Computed values

At the band alignment (HSE06, as a correction to r2SCAN+rVV10) level, the (100) facet of ordered K₀.₅Na₀.₅BiTiO₄ (space group No. 4) (against: CdTe) shows a barrier for electrons from CdTe by HSE06 at the most stable face of 3.26 eV, a barrier for holes from CdTe by HSE06 at the most stable face of -0.91 eV and a limiting barrier from CdTe by HSE06 of -0.91 eV.

At the HSEsol level, beta-zinc phosphate shows a calculated band gap of 5.35 eV.

At the r²SCAN level, Ac₈Rh₃Pd₂₁ (space group No. 123) (remark: the magnetic order is undecided) shows a magnetic moment of 0.05 μB/atom.

At the r²SCAN level, Ni₂PtIrO₈ (space group No. 65) shows a largest atomic moment of 1.46 μB, a magnetisation of 0.00 T, a size of the spin polarisation at Fermi level of 0.00 % and a lead of parallel spins over the best other order of -6.9 meV per magnetic atom.